1. W2CuAl4Si [P-4m2]: Meep, on r²SCAN wire-grid extinction ratio at 365 nm 59.5 dB, wire-grid transmittance at 365 nm 57 %
2. Sc3Zr5N [P3m1, No. 156]: r²SCAN formation energy -0.43 eV/atom
3. ZrSiO4 [Cmcm, No. 63]: r²SCAN shear modulus 67 GPa, Young's modulus 167 GPa; vs experiment: ZrSiO4 (zircon, I41/amd): shear modulus 109 GPa (single crystal, 298 K, isotropic average, nonmetamict), Young's modulus 207 GPa (ceramic, sintered, 5-15% porosity)
4. TaOBr3 [P2_1/m, No. 11]: r²SCAN volume 34.2 Å³/atom
5. TaMo3 [Fm-3m, No. 225]: r²SCAN net magnetic moment 0.00 μB/atom
6. CuS [F-43m, No. 216], (211) face: r²SCAN surface energy 0.59 J/m2
7. Ti5ON4 [C2/m, No. 12]: r²SCAN formation energy -2.10 eV/atom
8. Li2TiO3 [Imm2, No. 44]: r²SCAN+U shear modulus 87 GPa, Young's modulus 210 GPa
9. TiMoC2 [P6_3/mmc, No. 194], (10-11) face: r²SCAN surface energy 3.00 J/m2
10. LuTiTaO6 [P2_1/c, No. 14], (031) face: r²SCAN surface energy 1.33 J/m2
11. TiV2O4 [Pnma, No. 62]: r²SCAN+U bulk modulus 119 GPa
12. PdCrF5 [C2/c, No. 15]: r²SCAN+U net magnetic moment 0.00 μB/atom
13. NiCr2O7 [P2_1/c, No. 14], (001) face: r²SCAN+U ionization energy 8.45 eV
14. La3Se4 [I-43d, No. 220], (321) face: r²SCAN surface energy 0.65 J/m2
15. Cu3GaAl2O6 [P-3m1]: r²SCAN bulk modulus 184 GPa
16. MgBeMn2Ga4Mo3O16 [P3m1, No. 156], (0001) face: r²SCAN (remark: may be polar) surface energy 1.24 J/m2
17. VWO4 [Pnc2, No. 30]: r²SCAN+U shear modulus 88 GPa, Young's modulus 233 GPa
18. MgMo6O12 [R-3, No. 148]: HSE theoretical band gap 1.63 eV
19. Ag2MgSnTe4 [I-42m]: r²SCAN bulk modulus 40 GPa
20. LiAu4 [I4/m, No. 87]: phonons alone in r²SCAN, at 300 K mean free path of electrons at 300 K in r2SCAN 18.4 nm
21. NaNb2CO2 [P63/mmc], spin-orbit: if heavy: isotropic Eliashberg theory in r²SCAN superconducting temperature by isotropic Eliashberg theory 7.2 K
22. AlSiSe [R-3m, No. 166]: r²SCAN+D4 formation energy -0.57 eV/atom
23. SnSi [F-43m, No. 216]: r²SCAN density 4.48 g/cm³, energy above competing phases 149 meV/atom, cohesive energy 3.81 eV/atom
24. OsOBr2 [Immm, No. 71]: r²SCAN+rVV10 largest atomic moment 0.34 μB, magnetisation 0.00 T, lead of parallel spins over the best other order -44 meV per magnetic atom